Calculations on a Ca substitutional on Zr complexed with a Nb substitutional on Zr in monoclinic ZrO2 (most stable configuration of each charge state) with HSE06 hybrid DFT (remark: the pair may not be bound; the supercell may bias an open shell's anisotropy; not checked against measurements) yield a variation in defect formation energy with Fermi level at the top of the valence band, charge state -3, isotropic volume change of -1.5% of 202 meV, a variation in defect formation energy with Fermi level at the top of the valence band, charge state -3, isotropic volume change of +1.5% of -159 meV, a strain-induced shift in formation energy under -2% in-plane biaxial strain on (001), q = -3, EF = E_VBM of 635 meV, a strain-induced shift in formation energy under +2% in-plane biaxial strain on (001), q = -3, EF = E_VBM of -501 meV, a ΔE^f (q = -3, EF = Ev, σ ∥ [100], ε = -1%) of 162 meV and a ΔE^f (q = -3, EF = Ev, σ ∥ [100], ε = +1%) of -161 meV.
With rev-vdW-DF2//r²SCAN+rVV10, we obtain for the reaction 1/2 N2(g) → N(surface) on initially clean NiAl(110) after adsorption of 4.3 N atoms per nm² (0.92 nm² slab cell) (remark: r2SCAN+rVV10 missed its lab check; a rebuilt layer, which a real surface needn't reach) an average ΔE of reaction over the coverage range from zero to the present coverage of -0.33 eV and a coverage-averaged reaction energy, 1.1 nm⁻² → this coverage of -0.32 eV.
With DD-r²SCAN, we obtain for Mn on Si's site in Si2N2O (space group Cmc21) (net spin 4 μB at charge -1 and 5 μB at charge -2) (remark: such values missed their lab check) a vertical emission energy for radiative capture of an electron by the defect in charge state -1 of 2.55 eV, a vertical optical ionization energy, electron to the conduction band, initial charge state -2 of 4.79 eV, a vertical photoluminescence energy for hole capture at charge -2 of 3.26 eV and an E_opt (vertical), hole photoionization to the valence band from charge -1 of 5.50 eV.
Calculations on an added oxygen atom in amorphous W50Si20N30 (in one cell, at the highest saddle of the easiest endless path, with nearby atoms Si 1.67, W 2.08, W 2.09, W 2.58 Å away) with r2SCAN meta-GGA (remark: a learned potential made the glass) yield a Bader charge QB of oxygen of -1.55 e, an approximate partial atomic volume of oxygen of 9.2 Å^3 and a maximum host-atom displacement d_max (found for nitrogen) of 0.26 Å.
Calculations on an In substitutional on Ga complexed with a Ga vacancy in wurtzite GaN (space group P6_3mc, hexagonal) (charge 0, spin 3/2, about Cs symmetry, nucleus: N with 3 Ga at 1.94 Å, with the most spin) with r²SCAN on HSE06 geometries yield a ¹⁴N quadrupole coupling constant e²qQ/h of 3.54 MHz and an integrated spin magnetization in the atom's Voronoi volume of 0.769 electrons.
Calculations on the reaction Ca* + 2 HCl(g) + 2 NH3(g) → Ca vacancy holding 2 H + CaCl2(NH3)2(g) at a top Ca atom (originally bonded to 5 O) on CaO (100) surface, no adsorbates (1.37 nm² slab cell) with ωB97M-V//r²SCAN+rVV10 (remark: not checked against measurements) yield an overall reaction energy per removed atom of -1.85 eV.
With HSE06 on r²SCAN geometries, we obtain for nitrogen on the arsenic sublattice at the Ga-core 90° Shockley partial dislocation in cubic gallium arsenide GaAs (space group F-43m, cubic) (Burgers vector 1/6⟨112⟩, line along ⟨110⟩, glide plane (111), core structure: glide set, with the double-period reconstruction, one defect per 16.0 Å of line) (remark: the same calculation in r2SCAN missed its lab check in Si) a dislocation binding energy for a Fermi level 0.45 eV above the valence band maximum, positive if attractive of 0.65 eV and a dislocation binding energy for a Fermi level 1.19 eV above the valence band maximum, positive if attractive of 0.62 eV.
Calculations on the NH3-assisted hydrolysis of the Si–H bond in Si(OH)3-H in aqueous solution (associative attack at 1 molar etchant, with 3 more water molecules included explicitly) with PBE0-D3(BJ)/SMD//B3LYP-D4 (remark: this method missed its lab check) yield a free energy of activation ΔG_act (25 °C, max. rise from reactants or any prior minimum) of 69.7 kJ/mol and a log10 of the Eyring rate constant per bond (s⁻¹) at 25 °C and 1 M etchant of 0.6.
Calculations on a F substitutional on O complexed with a Hf substitutional on Si in low quartz (SiO2) (most stable configuration of each charge state) with HSE06 hybrid DFT (remark: not checked against measurements) yield a variation in defect formation energy with Fermi level at the top of the valence band, charge state -1, isotropic volume change of -1.5% of 98 meV, a variation in defect formation energy with Fermi level at the top of the valence band, charge state -1, isotropic volume change of +1.5% of -96 meV, a strain-induced shift in formation energy under -2% in-plane biaxial strain on (001), q = -1, EF = E_VBM of 265 meV, a strain-induced shift in formation energy under +2% in-plane biaxial strain on (001), q = -1, EF = E_VBM of -249 meV, an E_form(ε = -1%) − E_form(ε = 0), uniaxial σ ∥ [100], q = -1, EF = EV, lowest-energy orientation of 12 meV and an E_form(ε = +1%) − E_form(ε = 0), uniaxial σ ∥ [100], q = -1, EF = EV, lowest-energy orientation of -120 meV.
With HSE06 hybrid DFT, we obtain for an O vacancy near the interface of monoclinic ZrO2(001) on amorphous SiO2 (1.9 Å into the amorphous SiO2 from interface 2, at a site bonded to 2 Si, Fermi level at the VBM of monoclinic ZrO2, against O2 molecules) (remark: one site in one model; not checked against measurements) a defect formation energy E_f for q = +1 of 4.09 eV and a defect formation energy E_f for q = 0 of 5.25 eV.
With HSE06 hybrid DFT, we obtain for substitutional Au complexed with interstitial Fe in Si-I (charge 0, spin 3/2, about Cs symmetry, nucleus: Si with 4 Si at 2.34 to 2.40 Å and 1 Fe at 2.61 Å, 2.61 Å from the atom with the most spin) (remark: the isotropic part lacks core polarization) a smallest-magnitude principal value of the ²⁹Si hyperfine tensor of -6.21 MHz, an intermediate-magnitude principal value of the ²⁹Si hyperfine tensor of -7.49 MHz and a silicon-29 hyperfine interaction along the principal axis of strongest coupling of -8.43 MHz.
With r²SCAN on HSE06 geometries, we obtain for N on B's site next to N on B's site in h-BN (space group P63/mmc) (at the measured lattice, charge -1, spin 1/2, about C1 symmetry, nucleus: N with 1 N at 1.40 Å and 1 B at 1.41 Å, 2.21 Å from the atom with the most spin) (remark: a lower, rearranged state exists; in a test radical the isotropic part was over 25% off the all-electron value) a ¹⁴N Fermi contact hyperfine constant of 52.6 MHz and a dipolar hyperfine coupling T of ¹⁴N (A∥ = A_iso + 2T) of 12.7 MHz.